Relaxed structures from a DFT study of the aqueous cleavage of the Si-O bond of Si(C2H5)(CH3)2-OSiH3 (a cluster model of a silylated oxide or low-k film) by acid hydrolysis with H3O⁺; 3 further explicit waters

They can include metastable forms and fragments. Learned potentials proposed many of the starting structures.

The reactants' complex (4 C, 23 H, 5 O and 2 Si atoms, charge +1, singlet), relaxed in B3LYP-D4 in a continuum of water:
34
pbc="F F F"
C -0.385 -0.283 2.252
C -0.505 -1.015 0.907
Si 1.102 -1.228 -0.016
C 2.393 -2.108 0.998
C 0.847 -2.041 -1.669
O 1.676 0.347 -0.321
Si 3.163 1.077 -0.203
O -3.63 0.727 -0.102
O -1.799 2.616 0.733
O -2.019 0.565 -2.342
O -0.248 1.96 -1.171
H -1.369 -0.143 2.728
H 0.248 -0.841 2.961
H 0.068 0.714 2.128
H -0.938 -2.021 1.052
H -1.207 -0.483 0.241
H 2.05 -3.133 1.22
H 3.35 -2.186 0.457
H 2.577 -1.598 1.957
H 1.794 -2.1 -2.229
H 0.463 -3.067 -1.538
H 0.12 -1.48 -2.277
H 3.616 1.089 1.208
H 4.155 0.353 -1.032
H 3 2.463 -0.696
H 0.485 1.352 -0.851
H -3.624 -0.098 0.41
H -4.566 0.976 -0.173
H -1.454 2.404 1.615
H -2.518 1.959 0.566
H -2.428 0.997 -3.109
H -2.705 0.573 -1.632
H -0.798 2.262 -0.346
H -0.914 1.392 -1.726

The products' complex (4 C, 23 H, 5 O and 2 Si atoms, charge +1, singlet), relaxed in B3LYP-D4 in a continuum of water:
34
pbc="F F F"
C -0.118 -2.18 -0.739
C -0.788 -1.178 0.212
Si -1.968 0.029 -0.583
C -2.687 1.208 0.667
C -3.304 -0.805 -1.576
O 1.812 1.256 1.379
Si 1.045 1.772 2.762
O 1.431 1.562 -1.16
O 2.892 -1.164 0.941
O 2.972 -0.392 -1.725
O -0.991 0.916 -1.663
H -0.86 -2.808 -1.257
H 0.475 -1.667 -1.513
H 0.565 -2.857 -0.198
H -0.024 -0.595 0.752
H -1.359 -1.714 0.994
H -3.334 1.956 0.179
H -3.297 0.663 1.407
H -1.893 1.745 1.21
H -3.957 -1.398 -0.915
H -2.878 -1.483 -2.334
H -3.932 -0.061 -2.094
H 0.404 3.058 2.411
H 0.025 0.787 3.195
H 2.029 1.969 3.855
H 2.218 0.348 1.334
H 2.049 0.799 -1.477
H 1.519 1.548 -0.148
H 3.703 -1.396 1.422
H 2.284 -1.907 1.089
H 3.865 -0.114 -1.984
H 3.063 -0.765 -0.816
H 0.462 1.307 -1.382
H -1.423 1.562 -2.243

An intermediate (4 C, 23 H, 5 O and 2 Si atoms, charge +1, singlet), relaxed in B3LYP-D4 in a continuum of water:
34
pbc="F F F"
C -0.988 2.4 0.608
C -1.05 0.908 0.244
Si 0.499 -0.034 0.751
C 1.804 0.81 1.783
C 0.882 -1.781 0.203
O 1.376 0.693 -1.003
Si 2.692 1.661 -1.374
O -0.494 -0.719 2.353
O -2.195 -1.794 -1.51
O 0.02 -0.581 -2.808
O -2.389 -2.216 1.305
H -1.903 2.926 0.291
H -0.882 2.549 1.695
H -0.135 2.901 0.124
H -1.193 0.798 -0.841
H -1.932 0.449 0.715
H 1.695 0.564 2.849
H 1.749 1.905 1.684
H 2.809 0.488 1.467
H 1.24 -2.36 1.069
H 1.655 -1.812 -0.576
H -0.017 -2.284 -0.182
H 2.685 1.86 -2.841
H 3.941 0.99 -0.949
H 2.545 2.949 -0.665
H 0.025 -1.234 2.994
H 0.876 0.244 -1.769
H -1.255 -1.311 2.051
H -2.336 -2.656 -1.934
H -2.976 -1.273 -1.76
H -0.761 -0.999 -2.375
H -0.349 -0.004 -3.495
H -3.287 -1.961 1.566
H -2.354 -2.074 0.33
